Calculated properties

1. bare (0001) face of ruthenium, reaction HfCp(OMe)3 → Hf(C5H5)(OMe)2* + OMe* (HfCp(OMe)3 = (cyclopentadienyl)trimethoxohafnium) at a full inhibitor layer of bis(dimethylamino)dimethylsilane (bound by SiMe2(NMe2)2 → SiC6H17N2* + ½ H2; 1.9 per nm²), simulation cell cross-section 1.57 nm²: r2SCAN+rVV10 (remark: the inhibitors move aside, over an unknown barrier) d$_{TS}$(Hf–O), reacting atoms 2.93 Å, d$_{TS}$(O–Ru), reacting atoms 2.26 Å
2. a-InGaZnO$_{4}$, Zn atom (bonded to 4 O at 1.96 to 2.11 Å), sample 2, generated by quenching, no defect introduced: LAK on r2SCAN geometries (remark: such values missed their lab check; a learned potential made the glass) zinc-67 quadrupolar coupling C_Q 18.1 MHz
3. dissociative ionization of gaseous CF$_{3}$CH$_{2}$I into CF$_{3}$CHI + H⁺ + 2 e⁻ by electron impact, parent molecule: 1,1,1-trifluoro-2-iodoethane: CCSD(T)//ωB97X-D3(BJ) thermochemical onset at 0 K 17.87 eV
4. Rh2Si [Pnma], (110) surface, outer planes as cut: Si/Si/Rh/Rh at depths of 0.0/0.2/0.4/0.8 Å, axes: 5.5 × 3.9 × 7.4 Å: RPBE//rev-vdW-DF2 (remark: not checked against measurements) γ$_{surf}$ (at mid-range chemical potentials) 1.8 J/m²
5. bare wurtzite ZnO(10-10), ordered monolayer of the thiol C4H10S (R-SH → RS* + H*, R = butyl, H* on a surface anion), areal density 4.47 nm⁻², 3-molecule supercell: rev-vdW-DF2 (remark: this kind of calculation missed its lab check; such tilts were far too large) average tail tilt angle from the surface normal 35.3 °
6. amorphous SiO$_{2}$ surface with OH at an areal density of 4.1 nm⁻², C atom (in C7H18NSi, which has no bond to the surface; bonded to 2 H, N and C; one of 2 alike) of reacted trimethyl(pyrrolidino)silane (turned into C7H18NSi (with H from the slab, with no bond to the surface)), coverage 0.69 × 10¹⁴ cm⁻²: r2SCAN ΔSCF on r2SCAN+rVV10 geometries (remark: its lab check passed, but had no case like this; one small patch, and a learned potential made the glass; the surface is metastable, as it has a lower form; other products may be lower) C 1s XPS peak position on a binding-energy scale zeroed at the adsorbate-free surface's vacuum level and calibrated with one measured line 291.71 eV
7. Fd-3m Ge_(1−x)Al_x with x = 0.463% (2.0×10²⁰ substitutional Al atoms per cm³), periodic charge-neutral doping, pristine r2SCAN lattice constants, SOC not included, using the L-valley conduction band edge: LAK on r2SCAN geometries (remark: not checked against measurements) energy of the lowest split conduction-band-edge level in the doped crystal relative to the undoped edge 0.011 eV, spectral weight of the lowest CBM-derived level 75 %, doping-induced energy shift of the second level from the bottom of the split CB edge manifold 0.052 eV, CB-edge spectral weight in the 2nd-lowest split level 24 %
8. vacuum-separated ZrO$_{2}$ (001) slab containing 3 cation planes and constructed from the non-centrosymmetric orthorhombic structure (space group Pca2_1), bare slab, polar direction along c, face labels follow the polarization of the bulk-truncated structure: r2SCAN+rVV10 (remark: not checked against measurements; the film left that phase as it relaxed, and what it became depends on the search) average Bader charge per cation in cation layer 1 from the P+ surface 2.60 e, average Bader charge per cation in cation layer 2 from the P+ surface 2.65 e, average Bader charge per cation in cation layer 3 from the P+ surface 2.60 e